DFT results

Crystal  Symmetry  Case  Functional  Remark  Result
h-BN  P63/mmc  interstitial H  HSE  -  highest stable charge 1 e; lowest stable charge -1 e
substitutional N at the O site in a-InGaZnO with In:Ga:Zn = 4:1:1  -  original O-site coordination: 1 Ga + 2 In at 1.82, 2.11 and 2.17 Å, respectively  HSE  a learned potential made the glass; not checked against measurements, and a related check on crystals missed; one site in one model  transition level above valence band (+1/-1) 1.65 eV